DFT results

the second transition state in the aqueous oxidation of the Si-Ge bond of Si(GeH3)F2-GeH3 (a cluster model of SiGe) by HO2⁻, 3 further explicit waters, etchant at 1 mol/L, multistep oxidation; at this point: Ge-O forms, Si-Ge breaks, O-O breaks and H transfer | B3LYP-D4/C-PCM | Si-Ge distance (bond to the leaving group): 2.547 Å | magnitude of the imaginary frequency: 411 cm-1